Ba3W2O9 (R-3m, no. 166), neutral tungsten-site vacancy, W-rich growth conditions | r2SCAN | E_f 12.12 eV
Ba2Zn2F9 (Pnma, no. 62), neutral fluorine-site vacancy, F-rich growth conditions, 4c site at fractional coordinates (0.19, 0.25, 0.73) | r2SCAN | E_f 0.80 eV
LiNbO3-type ZnTiO3 (R3c, no. 161), neutral titanium-site vacancy, Ti-rich growth conditions | r2SCAN | E_f 13.52 eV
AlB2-type MnB2 (P6/mmm, no. 191), neutral manganese-site vacancy, Mn-rich growth conditions | r2SCAN | E_f 1.54 eV
Y3Rh3Ga8 (Immm), neutral Ga vacancy, site 8l at 0 0.37 0.33, Ga-rich | r2SCAN | E_f 1.61 eV
Mg2GeSiN4 (Pmn21), neutral Ge vacancy, Ge-rich | r2SCAN (remark: ends as N on Ge's site beside a vacancy of N) | E_f 8.28 eV
sigma-phase Ta2Al, neutral tantalum-site vacancy, Wyckoff position 8j (0.18, 0.18, 0.25), Ta-rich limit | r2SCAN | E_f 3.03 eV
AgCuAl2O4 (P-6m2, no. 187), neutral copper-site vacancy, Cu-rich growth conditions | r2SCAN | E_f 1.02 eV